{"compound": "LiTlCl₄", "space_group": "No. 112", "method": "HSE06 hybrid DFT", "theoretical E_gap [eV]": 3.61}
{"compound": "ScAg₆Al₆", "space_group": "No. 71", "method": "r2SCAN meta-GGA", "theoretical E_gap [eV]": 0.00}
{"compound": "Li₄ZnCl₆", "space_group": "No. 9", "method": "HSE06 hybrid DFT", "theoretical E_gap [eV]": 6.50}
{"compound": "CaPdSi", "space_group": "P21/c", "method": "HSE06 hybrid DFT", "theoretical E_gap [eV]": 0.00}
{"compound": "C₄H₁₂ORe", "space_group": "No. 15", "method": "HSE06 hybrid DFT", "theoretical E_gap [eV]": 3.34}
{"compound": "Y₆NiSi₂S₁₄", "space_group": "No. 143", "method": "HSE06 hybrid DFT", "theoretical E_gap [eV]": 2.90}
{"compound": "SrIn₂Sn₂", "space_group": "No. 164", "method": "r2SCAN meta-GGA", "theoretical E_gap [eV]": 0.00}
{"compound": "SrMgGe2O6", "space_group": "C2/c", "method": "HSE06 hybrid DFT", "theoretical E_gap [eV]": 5.02}
{"compound": "C₁₃H₁₂ClNO₂", "space_group": "No. 2", "method": "r2SCAN+rVV10", "theoretical E_gap [eV]": 3.07}
{"compound": "KSnH3", "space_group": "P21/m", "method": "r2SCAN meta-GGA", "theoretical E_gap [eV]": 2.23}
{"compound": "Hg₃SiS₂F₆", "space_group": "No. 164", "method": "HSE06 hybrid DFT", "theoretical E_gap [eV]": 4.39}
{"compound": "SrSn₂S₄", "space_group": "No. 62", "method": "r2SCAN+rVV10", "theoretical E_gap [eV]": 1.53}